DFT results

At the DFT-PBE level, wurtzite magnesium telluride shows a Voigt–Reuss–Hill shear modulus of 12.15 GPa, a Young's modulus (Voigt–Reuss–Hill average) of 32.59 GPa, an elastic stiffness constant C11 of 50.20 GPa, an elastic stiffness constant C12 of 27.38 GPa and an elastic stiffness constant C13 of 23.80 GPa. According to vdW-DF-cx, caesium tin iodide (Pm-3m) (keeping the CsSnBr3 lattice) has a Voigt–Reuss–Hill shear modulus of 13.79 GPa, a Young's modulus (Voigt–Reuss–Hill average) of 37.11 GPa, an elastic stiffness constant C11 of 91.75 GPa, an elastic stiffness constant C12 of 14.24 GPa, an elastic stiffness constant C44 of 5.70 GPa and an isotropic Poisson ratio (VRH) of 0.346. According to MACE-MPA-0 (machine-learned potential), SbP4TaO10 (Pc) has a Voigt–Reuss–Hill shear modulus of 20.64 GPa and a Young's modulus (Voigt–Reuss–Hill average) of 53.62 GPa. At the DFT-PBE level, HfNbO4 (C2/m) shows a Voigt–Reuss–Hill shear modulus of 51.60 GPa, a Young's modulus (Voigt–Reuss–Hill average) of 141.0 GPa, an isotropic Poisson ratio (VRH) of 0.366, a longitudinal wave velocity of the polycrystalline aggregate of 6.082 km s⁻¹, a polycrystalline shear wave velocity of 2.794 km s⁻¹ and a θD from the mean sound velocity of 388.5 K.